DFT results

S on an Al site at the Σ7 (321)[1̄11] symmetric tilt grain boundary of CsCl-structured NiAl (solute coverage of one atom per 0.92 nm²) was studied in r²SCAN (remark: not checked against measurements), where its ΔW_sep per solute atom (Rice-Wang), solute at the most stable site of either fracture surface, negative for embrittlement equals -1.84 eV, its change in ideal work of separation per area, solute in its most stable free-surface site on either side equals -0.32 J m⁻² and its E_seg^FS (substitutional in bulk NiAl → lowest-energy site on either fracture surface, negative = bound) equals -3.08 eV.